Computed values

| crystal | symmetry | case | method | remark | result |
|---|---|---|---|---|---|
| Ba2BiCu2S5 | C2/m | (001) surface, ending in half a plane of Bi over S | DFT-r2SCAN | - | outward displacement of the outermost Bi atoms relative to the slab centre -0.15 Å |
| CuGaSeS | I212121 | Ga on Cu's site, in the growth that favours it most | r²SCAN with HSE06 band edges | - | formation energy in the +2 charge state with the Fermi level at the valence band maximum -0.38 eV; formation energy in the 0 charge state with the Fermi level at the valence band maximum 2.09 eV |
| Li2O | Fm-3m | interstitial hydrogen atom, in the growth that favours it most | r²SCAN with HSE06 band edges | - | defect formation enthalpy with the Fermi energy at midgap 2.31 eV |
| ordered Cd0.2Zn0.8Se0.8S0.2 | Imm2 | fluorine at the selenium position, site 4d at 0 0.3 0.27 | DFT-HSE06 | - | (1-/1+) transition level above the valence band 2.17 eV; (1-/1+) transition level below the conduction band 0.13 eV |
| baddeleyite (ZrO2) | - | tantalum at the zirconium position next to germanium at the zirconium position | DFT-r2SCAN | - | E_rel (lowest found at r = 4.56 Å, q = +1, zero at the nearest pair) 0.19 eV |
| Cd2P6O17 | P21/c | F on O's site, site 4e at 0.27 0.01 0.34 | DFT-HSE06 | By its imaginary polar vibration the perfect crystal would distort at 0 K, and these numbers are for the undistorted form | (1-/1+) transition level above the valence band 4.28 eV; (1-/1+) transition level below the conduction band 2.17 eV |
| chalcopyrite CuInTe2 | - | indium-on-tellurium antisite defect, in the growth that favours it most | r²SCAN+rVV10 with HSE06 band edges | further charges may be stable | formation energy in the -1 charge state with the Fermi level at the valence band maximum 2.68 eV; formation energy in the -2 charge state with the Fermi level at the valence band maximum 4.24 eV |
| ordered ZnGe0.5Si0.5N2 | I-4 | oxygen at the nitrogen position, in equilibrium with the phases into which the crystal would decompose | r²SCAN with HSE06 band edges | further charges may be stable | defect formation enthalpy with the Fermi energy at midgap 0.24 eV |